Computed values

compound	theory	nearest surface W distance from adsorbate C [Å]	nearest surface W distance from adsorbate O [Å]	maximum C–H bond distance in the adsorbate [Å]	carbon–carbon bond length in the adsorbate [Å]	r(C–O) within the adsorbate [Å]
CHCHO on W(110)	rev-vdW-DF2	2.14	2.04	1.11	1.46	1.43